Computed values

| crystal | symmetry | functional | density of states within about 0.2 eV of the Fermi level [states/eV per atom] |
|---|---|---|---|
| CaNi2Si | P63/mmc | vdW-DF-cx | 0.561 |
| cobalt nickel silicide CoNiSi2 | P4/mmm | DFT-LDA | 0.496 |